| formula | symmetry | system | method | remark | result |
|---|---|---|---|---|---|
| Al2 Pt1 | Fm-3m, No. 225 | fluorite-type structure, in shear on (001) along [110], other stresses relaxed | r²SCAN | past the first instability in r2SCAN | true shear stress (at 10.5% shear strain) 5.06 GPa; true shear stress (at 14% shear strain) 6.41 GPa; true shear stress (at 17.5% shear strain) 7.45 GPa; true shear stress (at 21% shear strain) 8.31 GPa; true shear stress (at 24.5% shear strain) 9.34 GPa; true shear stress (at 28% shear strain) 10.3 GPa |
| c-Si | - | Zn at a substitutional site, with the pure elements as reservoirs | r2SCAN with HSE06 band edges | not checked against measurements | formation energy with Fermi level in mid gap 2.09 eV; most stable charge with Fermi level in mid gap -1 e |
| wurtzite ZnO | P63mc, No. 186 | Cu atom occupying a Zn lattice site next to a Li atom occupying a Zn lattice site, charge 0, spin 1, about Cs symmetry, nucleus: Zn with 4 O at 1.96 to 1.97 Å, 3.21 Å from the atom with the most spin, mean of 2 alike | HSE06 | - | quadrupole coupling eQVzz/h of ⁶⁷Zn 4.81 MHz; field-gradient asymmetry η 0.49; net spin on the atom (in its Voronoi cell) 0.003 electrons; net s spin on the atom (in its PAW sphere) -0.002 electrons; net p spin on the atom (in its PAW sphere) -0.001 electrons; net d spin on the atom (in its PAW sphere) 0.007 electrons |
| Nb | Im-3m, No. 229 | Nb-site Fe impurity at the edge dislocation (b = 1/2⟨111⟩), Burgers vector 1/2⟨111⟩, line along ⟨112⟩, glide plane (110), one defect per 8.0 Å of line | PBEsol | the same calculation in r2SCAN missed its lab check in other metals | binding energy to the dislocation (positive if they attract) 0.70 eV |
| N1 W1 | Pm-3m, No. 221 | interstitial Cr atom | r²SCAN | - | Bader charge of Cr 1.53 e; magnetic moment of Cr 2.35 μB; relaxation volume 7.7 Å³; shortest Cr-N distance 2.02 Å |
| C1 Ta1 | Fm-3m, No. 225 | freestanding (110) thin film (t = 0.47 nm), 3 atomic layers | PBEsol on rescaled r2SCAN geometries | not checked against measurements | excess energy over the bulk crystal (0 K) 1.088 eV/atom; excess energy per nominal surface area (0 K) 3.75 J/m² |
| O vacancy with 2 N in place of 2 O beside it near the interface of amorphous Al2O3 on ZnO(11-20) | - | 0.5 Å into the amorphous Al2O3 from interface 1 | HISS | one site in one model; a lower structure may be missing; not checked against measurements | passivation reaction energy (negative if exothermic) exchanging atoms with N2 molecules and O2 molecules (Fermi level at mid-gap of ZnO) 9.18 eV |
| two-step thermal ALD of CoSi2 by exposure of Co/Si-terminated CoSi2(110) to the (η⁵-C5H5)Co(CO)2 precursor and then the SiH2I2 co-reactant | - | doses: 10 Pa for 2 s then 100 Pa for 10 s, with 5 s purges | a mean-field microkinetic model on r2SCAN+rVV10//rev-vdW-DF2 (worse than guessing on published processes) | this model missed its lab check; the precursor already loosens a ligand as it lands; the model has no sink for the precursor's carbon, so any that stays limits growth; no growth of CoSi2, with solid C favoured; that may be false, as this functional puts deposition too far uphill | net Co growth per cycle (200 °C) 0.00 atoms/nm²; net Si growth per cycle (200 °C) 0.00 atoms/nm²; net Co growth per cycle (300 °C) 0.00 atoms/nm²; net Si growth per cycle (300 °C) 0.00 atoms/nm²; net Co growth per cycle (400 °C) 0.00 atoms/nm²; net Si growth per cycle (400 °C) 0.00 atoms/nm² |
| bare Al(111) | - | O atom (bonded to C and Al, and to Al of the surface) of intact adsorbed AlMe2(OiPr), coverage 0.91 per nm² | RPBE ΔSCF on r2SCAN+rVV10 geometries | its lab check passed, but had no case like this | core-level O 1s binding energy (from the Fermi level, calibrated to one measured line) 532.13 eV |
| quartz (SiO2) | P3221, No. 154 | Zr atom occupying a Si lattice site next to an O vacancy defect, net spin 0 μB at charge +2 and 1 μB at charge +1, in a metastable form at charge +2 | DD-r2SCAN | one charge is never the lowest (negative U); one vibration describes it poorly; such values missed their lab check | Huang Rhys factor (charge +2, from the geometry of charge +1) 68; effective phonon energy (charge +2, along the +2/+1 configuration coordinate) 55 meV; Huang Rhys factor (charge +1, from the geometry of charge +2) 40; effective phonon energy (charge +1, along the +2/+1 configuration coordinate) 31 meV; emission width at 0 K (electron capture at charge +2) 0.49 eV; emission width at 0 K (hole capture at charge +1) 0.65 eV |
| InGaZnO4 (amorphous) | - | O atom (bonded to 3 In and 1 Zn; 3.64 Å from the defect) at an O vacancy (charge +2; the missing O was bonded to 2 Ga and 1 Zn; nearest metals Zn at 2.1 Å, Ga at 2.4 Å, Zn at 2.9 Å, Ga at 2.9 Å and In at 3.1 Å) | r²SCAN | not checked against measurements; a learned potential made the glass; without the cell's charged background, about 0.2 eV higher per unit of positive charge; with the core hole its sign may differ | initial-state O 1s binding-energy shift (relative to its element's mean in the defect-free film) 0.10 eV; initial-state O 1s binding-energy shift (relative to the same atom without the defect) 0.07 eV |
| AlH3(N(CH3)3) adsorbed on Al-terminated RuAl(100) precovered with 5.6 Cl per nm² | - | 1.07 nm² cell | optB88-vdW//rev-vdW-DF2 | the same calculation in rev-vdW-DF2 missed its lab check on clean surfaces; the search may have missed a lower arrangement of the layer | adsorption energy (negative if bound) -3.22 eV; change in adsorption energy from the clean surface (positive if weaker) -1.15 eV |
| a-InZnO (In:Zn = 1:5) | - | Zn atom (bonded to 4 O at 1.92 to 2.11 Å), defect-free, quenched sample 4 | LAK on r2SCAN geometries | such values missed their lab check; a learned potential made the glass; the sign means little, as η is near 1 | quadrupole coupling C_Q of ⁶⁷Zn 20.9 MHz |
| HCl* → Cl* + H* on RhAl(110) (Al/Rh-terminated) with 6.9 Cl/nm² preadsorbed | - | 1.01 nm² cell | r2SCAN+rVV10//rev-vdW-DF2 | the same calculation in rev-vdW-DF2 missed its lab check on clean surfaces' barriers; an adsorbed state may be short-lived | activation barrier from the adsorbed reactant 0.30 eV |
| splitting of SiH3N(CH3)2* into N(CH3)2* and SiH3* on the silicon-terminated (10-12) face of TaSi2 already carrying 7.9 adsorbed chlorine atoms per square nanometer | - | 1.53 nm² cell | RPBE//rev-vdW-DF2 | the layer has a lower arrangement that the search missed; the surface itself rearranges; the layer rearranges into a higher form than its reference, and a lower one may exist; may include a further rebuilding of the surface | energy of the transition state less that on the clean surface, both relative to the gas 1.93 eV |
| ZnO:P (P6_3mc, N_P = 5.9×10²⁰ cm⁻³, substitutional on 1.39% of the Zn sublattice) | - | periodic array of neutral dopants, at the undoped r2SCAN lattice, site symmetry 3m, no spin-orbit coupling | LAK on r2SCAN geometries | not checked against measurements; the Fermi level is uncertain | Fermi level above the conduction band edge 1.438 eV |
| the reaction Ti(N(CH3)2)2Cl2* + Si* → Ti(N(CH3)2)2Cl* + SiCl* on Si-terminated C49-TiSi2(021) (axes a < c < b) | - | - | rev-vdW-DF2 | this method puts whole depositions too far uphill | reaction energy (each species adsorbed separately) -0.22 eV |
| aqueous cleavage of the Si-O bond of Si(SiH3)3-OH (a cluster model of silicon) by F⁻ | - | 3 further explicit waters, etchant at 1 mol/L, associative path | ωB97M-V/SMD//B3LYP-D4 | this method missed its lab check; rough, as its top isn't a saddle | gas-phase electronic part of the Gibbs energy barrier at 25 °C -52.5 kJ/mol; continuum solvation part of the Gibbs energy barrier at 25 °C 68.4 kJ/mol; zero-point part of the Gibbs energy barrier at 25 °C 8.5 kJ/mol; thermal enthalpy part of the Gibbs energy barrier at 25 °C -3.1 kJ/mol |
| amorphous phase of In-Ga-Zn-O with 1:2:1 cation stoichiometry | - | O atom (bonded to 2 Ga and 1 Zn; to 1 In, 2 Ga and 1 Zn without the defect; 2.36 Å from the defect) at an O vacancy (charge +2; the missing O was bonded to 2 Ga and 1 Zn; nearest metals Ga at 1.9 Å, Zn at 2.3 Å, Ga at 2.6 Å, Zn at 3.2 Å and Zn at 3.2 Å) | r²SCAN | such values missed their lab check; a learned potential made the glass | quadrupole coupling C_Q of ¹⁷O 5.12 MHz; field-gradient asymmetry η 0.84 |
| amorphous Ga-Zn oxide (Ga:Zn = 1:1) | - | H on metal at interstitial H (charge -1) | LAK on r2SCAN geometries | such values missed their lab check, which had only other elements; a learned potential made the glass; some sites aren't minima in HSE06; some sites include a lasting rearrangement of the glass; most sites probably have a lower form | size of the quadrupole coupling C_Q of ²H (mean over the 19 sites where it's bonded to 2 Zn) 0.060 MHz |
| Ru(0001) surface step (CH3)2NNH2(a) → CH3N(CH2)NH2(a) + H(a) (1.9 MeCp/nm² preadsorbed) | - | 1.59 nm² cell | harmonic transition-state theory on RPBE//rev-vdW-DF2 | any barrier to entering the layer is left out; may be too fast, as any rise to the separated fragments isn't counted | log10 of the reaction probability per collision from the gas (300 °C, if the layer doesn't block it) -13.4 |
| a single Ir adatom on Pd(100) | - | - | RPBE | the same calculation in r2SCAN+rVV10 missed its lab check on metal adatoms; the slab's magnetism may be an artefact | adsorption energy from the free atom (negative if bound) -4.522 eV |
| C-substituted o-Hf0.5Zr0.5O2 (Pca2₁, polar) with C on 1.56% of anion sites and compensating vacancies on 1.56% of O sites | - | stress-free, one quasi-random Hf16Zr16CO62 cell, lowest unconstrained path found for polarization reversal in 32 formula units | PBEsol | not checked against measurements | switching barrier 28.4 meV per formula unit |
| amorphous SnO2 | - | reaction Sn-O + NH3 → Sn-NH2 + H-O of one molecule with one Sn-O bond, mean over 3 typical bonds | r2SCAN on r2SCAN+rVV10 geometries | the same calculation in r2SCAN+rVV10 missed its lab check on reaction energies; a learned potential made the glass; the search is unsure in glasses with a metal; at some sites the attacked bond doesn't fully break; at some sites it includes a lasting rearrangement of the glass | reaction energy (from the free gas and the empty glass, negative if favourable) 2.30 eV |